With r²SCAN, we obtain for the Ge(I) defect (site 2 of 2) in a sheet of InLiI4O12 (1 out of 8) (remark: doubtful) a conduction band minimum below the vacuum level of 6.34 eV. With r²SCAN, we obtain for Pt3Zn5V (space group #44) a magnetic moment per atom of 0.25 μB/atom. With HSE06, we obtain for InAl2P2As (space group Cm) a cell volume per atom of 22.9 Å3/atom. Calculations on a neutral V interstitial in BeV2O6 (space group C2) (36-atom cell) with HSE06 (remark: doubtful: differences from other cells or methods may come from unequal k-meshes, smearings or other settings) yield a maximum atom-resolved spin moment of 0.859 μ_B.